{"formula": "bixbyite In2O3", "sg": "Ia-3, No. 206", "case": "Hf(In)–Zn(In) pair, charge +1, spin 1/2, on the In site with 6 O at a mean 2.19 Å and the In site with 6 O at a mean 2.19 Å, about C1 symmetry, nucleus: In with 6 O at 2.12 to 2.43 Å, 2.43 Å from the atom with the most spin", "xc": "r²SCAN on HSE06 geometries", "remark": "a lower, rearranged state exists", "quadrupole coupling eQVzz/h of ¹¹⁵In [MHz]": -103, "net spin on the atom (in its Voronoi cell) [electrons]": -0.003}